First-principles data

formula & symmetry & system & theory & remark & result \\
\hline
SnTiS$_2$Se$_2$ & P3m1, no. 156 & - & rVV10 & without LO-TO splitting & ω$_{max}$(Γ) 321 1/cm \\
HfZrSnS6 & R3 & at 0.5 GPa & DSH & - & calculated smallest direct gap 2.108 eV \\
Sc$_4$NiCu$_3$ & P4/mmm, no. 123 & - & optB86b-vdW & - & average volume per atom 16.5 Å³ per atom \\
sodium tellurate(VI) & I$\bar{4}$2m, no. 121 & - & DFT (PBEsol) & - & calculated smallest direct gap 2.928 eV \\
GaAlS$_3$ & R32, no. 155 & - & DFT (PBEsol) & without LO-TO splitting & ω$_{max}$(Γ) 395 1/cm \\
CuGa3Bi2Se2 & P-4m2 & - & DFT (PBEsol) & - & c$_{33}$ 65.67 GPa; c$_{44}$ 26.73 GPa; isotropic Poisson ratio (VRH) 0.331; longitudinal acoustic velocity (polycrystalline average) 3.440 km/s; v$_t$ (polycrystal) 1.730 km/s; θ$_D$ from elastic constants 194.0 K \\
Ba$_4$N$_2$HBr & R$\bar{3}$m, no. 166 & (0001)-plane biaxial strain: -1.5% & DFT-LDA & - & calculated band-gap energy 1.00 eV \\
Sr$_2$Cr$_3$As$_2$O$_2$ & I$\bar{4}$m2, no. 119 & at 4 GPa & DFT (PBEsol) & without LO-TO splitting & ω$_{max}$(Γ) 517 1/cm \\
MgSc$_2$Pd$_3$ & P4/mmm, no. 123 & - & DFT (r2SCAN) & - & E$_f$ -0.87 eV/atom \\
LuScTe2BrCl & Pmm2 & -3% biaxial strain in the (001) plane & HISS & - & calculated smallest direct gap 1.592 eV \\
Zr$_3$CuAu$_2$Ga$_3$Sn$_3$ & P$\bar{1}$, no. 2 & - & DFT (PBEsol) & - & mass density 9.763 g/cm^3; mean nearest-neighbour (NN) spacing 2.850 Å; lattice parameter along the a axis 5.788 Å; lattice parameter b 5.961 Å; unit-cell parameter c 7.256 Å; mean Au–neighbor distance (12 nearest neighbors) 2.977 Å \\
TaPtCu$_4$ & F$\bar{4}$3m, no. 216 & - & DFT (r2SCAN) & - & average volume per atom 12.8 Å³ per atom \\
BaLaNO & R3m, no. 160 & - & DFT (PBEsol) & - & CBM effective mass 0.76 mₑ \\
Fr$_2$MoAgI$_6$ & Fm$\bar{3}$m, no. 225 & - & DFT (PBEsol) & - & incompressibility 26 GPa \\
TaPtCuZn & F$\bar{4}$3m, no. 216 & - & hybrid DFT (HSE06) & - & incompressibility 200 GPa \\
TiRh$_7$ & Fm$\bar{3}$m, no. 225 & (001)-plane biaxial strain: +3% & hybrid DFT (HSE06) & - & calculated band-gap energy 0.00 eV \\
1T-silicon ditelluride & P$\bar{3}$m1, no. 164 & - & rVV10 & without LO-TO splitting & ω$_{max}$(Γ) 265 1/cm \\
Hf2Zr2CN3 & P4/mmm & - & DFT (PBEsol) & - & lowest q = 0 optical phonon frequency ν$_{opt}$ (minus sign if imaginary) 151.0 1/cm; phonon-limited in-plane resistivity ρ$_{ab}$ at 300 K 12.81 μΩ·cm; 300 K lattice-scattering resistivity along c 12.66 μΩ·cm; electron-phonon coupling constant λ 0.547; average distance an electron travels between collisions at 300 K 7.315 nm \\
PdSiS$_3$ & C2/m, no. 12 & uniaxially strained by -1.5% along [010] & rVV10 & - & energy difference ΔE with respect to the unstrained lattice 1.963 meV/atom; uniaxial stress σ (positive in tension) -1.960 GPa \\
NiCuSn$_4$ & P4/mmm, no. 123 & strained +3.6% in shear between [110] and [001] & DFT (PBEsol) & doubtful & energy difference ΔE with respect to the unstrained lattice 2.040 meV/atom \\
SrAl3Si & I4mm & - & hybrid DFT (HSE06) & - & average volume per atom 21.3 Å³ per atom \\
LiCaP & P$\bar{6}$2m, no. 189 & - & PET-MAD-S 1.6+D3(BJ) (machine-learned potential) & - & lowest q = 0 optical phonon frequency ν$_{opt}$ (minus sign if imaginary) 153.3 1/cm \\
Hf$_2$SnSiO$_8$ & Cmm2, no. 35 & - & hybrid DFT (HSE06) & - & E$_f$ -2.89 eV/atom \\
Hf2TaSe4Te2 & P3m1 & +1% uniaxial strain along [1-100], other dimensions held & r²SCAN+D3(BJ) & - & DOS within ~0.2 eV of E$_F$ 0.355 states/eV per atom; energy difference ΔE with respect to the unstrained lattice 0.907 meV/atom; uniaxial stress σ (positive in tension) 1.104 GPa \\